First-principles data

Q: What does r2SCAN+rVV10 give for the reaction GeH4(g) + Cl* → H* + GeH3Cl(g) (exchange with a surface group; the two bonds swap partners) at a surface Si atom on Si(110)-Cl surface (lateral cell area of 1.25 nm²) (remark: includes the strain of a crowded layer)?
A: The new H-Si bond length in the product is 1.48 angstrom.